rev-vdW-DF2 predicts that the band of the N-H stretch of weakly hydrogen-bonded NH bonded to two Si (one mode per cell) at the reacting site after the step O-H* + SiMe3(NMe2) → O-SiMe3* + HNMe2 on (0001) face of beta-Si<sub>3</sub>N<sub>4</sub> carrying 6.0 OH sites and 6.0 NH sites per nm² (1.5 nm² cell) (remark: not checked against measurements; the product may have lower forms) has an out-of-plane IR intensity per cell of 24 km/mol. harmonic transition-state theory on RPBE//rev-vdW-DF2 gives the decomposition of HCOOH* to CHOH* + O* over Ru(0001) in the presence of coadsorbed cyclopentadienyl (Cp) at 1.3 nm⁻² (1.59 nm² cell) (remark: an adsorbed state may be short-lived) a log₁₀(k_−1/s⁻¹), reverse step, per site with θ = 1 for each reacting adsorbate, T = 300 °C of 3.4. HSE06 gives a Si dangling bond (backed by three O) with P in place of the Si near the interface of SiO2 on Si(001) (model 2) (2.6 Å into the amorphous SiO2 from interface 1) (remark: one site in one model; shallow levels aren't counted) a defect charge stable across the Si bandgap of 0.00 e. ωB97M-V/SMD//B3LYP-D4 with no outer waters and a literature proton hydration energy gives the aqueous half-reaction [Ce(NO3)(H2O)8]³⁺ + e⁻ ⇌ [Ce(NO3)(H2O)7]²⁺ + H2O (ligand, in any protonation state: nitrate) (remark: this method missed its lab check; the method's mean absolute error on like measurements is 0.49 V) an E° vs SHE of 2.97 V. DD-r2SCAN + one-dimensional multiphonon theory with HSE06 coupling gives Y<sub>Al</sub>-V<sub>O</sub> in alpha-aluminium oxide (R-3c, no. 167) (net spin 1 μB at charge -1 and 0 μB at charge -2) (remark: the spin is unsure; a lower electronic state was found; such values missed their lab check badly, and real capture can be far faster) a σ<sub>n</sub> (direct multiphonon, 300 K, q = -1) of 2.1e-18 cm². HSE06 predicts that N on O's site next to N on O's site in HfO2 (Pca21) (charge +3, spin 1/2, on the O site with 3 Hf at a mean 2.10 Å and the O site with 4 Hf at a mean 2.18 Å, about C1 symmetry, nucleus: O with 3 Hf at 1.96 to 2.12 Å, 3.06 Å from the atom with the most spin) (remark: the electron may be partly the host's own) has a ¹⁷O HFC principal value A<sub>ii</sub> (lowest in magnitude) of 1.57 MHz, a ¹⁷O principal hyperfine coupling constant (middle by magnitude) of 2.05 MHz, a ¹⁷O principal hyperfine coupling constant (largest in magnitude) of -9.61 MHz and a core-polarization contribution to the ¹⁷O isotropic hyperfine coupling constant of 3.15 MHz. optB88-vdW on rev-vdW-DF2 geometries predicts that an ordered monolayer of the amine C4H11N (R-NH2 → RNH2*, R = butyl) on bare rutile TiO2(110) (3.49 molecules per nm², 2 per cell) (remark: not checked against measurements; sensitive to the slab's thickness) has an energy change per molecule on reaction of the gas with the uncoated surface (negative if energy is released) of -1.70 eV. r2SCAN with HSE06 band edges predicts that the P<sub>i</sub> defect in silicon carbodiimide nitride (Aea2, no. 41) (with the pure elements as reservoirs) (remark: a lower state may be missing; not checked against measurements) has a formation energy with the Fermi level at midgap of 3.32 eV and a most stable charge state with the Fermi level at midgap of -1 e. HSE06+D3(BJ) predicts that an O dangling bond (backed by one Si) with added H near the interface of amorphous SiO2 on monolayer MoS2 (0.5 Å into the amorphous SiO2 from interface 1) (remark: one site in one model; a lower structure may be missing; this method missed its lab check) has a binding energy (positive if bound) relative to interstitial H 5.1 Å into the amorphous SiO2 (Fermi level at the CBM of monolayer MoS2) of 2.93 eV. PBE0-D3(BJ)//ωB97X-D3(BJ) predicts that gaseous MoCl3(NCMe)2⁻ (quintet, in loosely held pieces, anion of: bis(acetonitrile)trichloromolybdenum) (remark: the singlet is spin-contaminated, so the true gap may differ much; a ground state's spin is unsure) has a singlet–quintet electronic energy gap, E(singlet) − E(quintet) of 0.31 eV. PBE0-D3(BJ)/SMD//B3LYP-D4 with no outer waters and a literature proton hydration energy gives the reaction [Sn(C<sub>2</sub>H<sub>9</sub>N<sub>2</sub>)(OH)(H<sub>2</sub>O)<sub>3</sub>]²⁺ ⇌ [Sn(C<sub>2</sub>H<sub>8</sub>N<sub>2</sub>)(OH)]⁺ + 3 H<sub>2</sub>O + H⁺ in aqueous solution (ligand, in any protonation state: ethylenediamine) (remark: the same calculation in ωB97M-V/SMD missed its lab check; the method's mean absolute error on like measurements is 4.1 log units) a −log K<sub>a</sub> at 25 °C of -2.0. r2SCAN predicts that Cd migration by the vacancy mechanism in Pd2Si (P-62m) (on Pd's site, paired with a vacancy of Pd) (remark: not checked against measurements) has a binding energy of the solute–vacancy pair (positive values mean binding) of 0.04 eV. RPBE//rev-vdW-DF2 gives atomic I adsorbed on Co/Si-terminated CoSi(100) precovered with 20.5 Co per nm² (1.17 nm² cell) (remark: the same calculation in rev-vdW-DF2 missed its lab check on clean surfaces) an adsorption energy, with more negative values meaning stronger binding of -2.57 eV and a change in E<sub>ads</sub> with respect to the pristine surface (positive = less strongly bound) of -0.38 eV. ωB97M(2) with measured sublimation enthalpies predicts that the reaction Mo(PF3)6(g) + 2/3 O3(g) → Mo(s) + 2 POF3(g) + 4 PF3(g) (remark: the same calculation in ωB97M-V missed its lab check) has a 298 K reaction enthalpy of -4.14 eV. r2SCAN+rVV10 gives polar orthorhombic (Pca21) ZrO2 with Mg on 6.25% of the cation sites and Mo on 6.25% of the cation sites (stress-free, one quasi-random Zr28Mg2Mo2O64 cell, uniform polarization reversal through the tetragonal structure) a V‡ per cation site of 33.86 Å³ and a calculated E<sub>g</sub> (at the transition state) of 2.4 eV. PBE0-D3(BJ) on a saddle from the learned potential OrbMol-v2 gives the gas-phase protolysis TaH3Cp2 + HI → TaH3CpI + CpH (remark: not checked against measurements; DFT didn't confirm this saddle) an E<sub>el</sub>(TS) − E<sub>el</sub>(separated reactants) for singlet step 1 of 2 of 88.0 kJ mol⁻¹ and an E<sub>el</sub>(TS) − E<sub>el</sub>(separated reactants) for singlet step 2 of 2 of 128.9 kJ mol⁻¹.